Simulation summary

Q: What does Stillinger-Weber (force field) give for ordered CdSe0.5S0.5 in No. 115?
A: The volume is 26.2 Å³/atom.

Task: estimate the DFT (PBE) result for ordered ZnTe0.75S0.25 in No. 215.
Answer: volume 27.0 Å³/atom